| crystal | symmetry | case | theory | density of states within about 0.4 eV of the Fermi level [states/eV per atom] |
|---|---|---|---|---|
| intermetallic HfNbAu | P4/nmm, no. 129 | Zr-on-Hf substitution (Zr$_{Hf}$), 1/8 substitution | r2SCAN-L | 0.782 |